Computed values

TaLuN2O (Ima2, #46); DFT (PBEsol); isotropic aggregate VS: 3.141 km s⁻¹; θD from the mean sound velocity: 455.7 K
Sr5Se4Te (Immm); DFT-LDA; theoretical band gap Eg: 1.9 eV
W3Ta (Pmm2); SevenNet-0 (machine-learned potential) (remark: without LO-TO splitting); highest-frequency Γ mode without LO–TO splitting: 232 cm^-1
CuBaBSe3 (C2/m, #12); HSE06 hybrid DFT; shortest bond length from Ba to its first coordination sphere: 3.321 Å; first-shell Ba bond distance (max.): 4.172 Å